Simulation summary

With DFT (PBEsol), we obtain for a (010)-oriented surface of CuIn3 (P2_1/m, #11) (film thickness 11.8 Å) an average DOS within approximately ±0.2 eV of the Fermi level of 0.433 states/eV per atom.